At the r2SCAN on HSE06 geometries level, Hg replacing Ga in monoclinic Ga2O3 (charge 0, spin 1/2, on the Ga site with 6 O at a mean 2.00 Å, about C1 symmetry, nucleus: Ga with 6 O at 1.94 to 2.04 Å, 3.13 Å from the atom with the most spin) shows a ⁶⁹Ga quadrupole coupling constant of -6.16 MHz and a local spin population from Voronoi analysis of -0.001 electrons.
According to DFT-HSE06, a Mo interstitial in GaN (charge +2, spin 1, about Cs symmetry, nucleus: Ga with 3 N at 1.81 to 2.07 Å, 1 Mo at 2.31 Å and 1 Ga at 2.73 Å, 2.31 Å from the atom with the most spin) has a ⁶⁹Ga quadrupole coupling constant of -84.8 MHz, a quadrupolar asymmetry parameter η_Q of 0.35, a local spin population from Voronoi analysis of -0.003 electrons, a spin-up minus spin-down s occupation in the atom's PAW sphere of -0.011 electrons, a p-orbital spin population in the atom's PAW sphere of -0.008 electrons and an integrated d spin density inside the atomic PAW sphere of 0.005 electrons.